Computed values

Calculations on MnCrO4 (space group No. 12) with r²SCAN+U yield a mean atoms-in-molecules (AIM) charge on Mn of 1.68 e, a mean atoms-in-molecules (AIM) charge on Cr of 2.21 e and a mean atoms-in-molecules (AIM) charge on O of -0.97 e.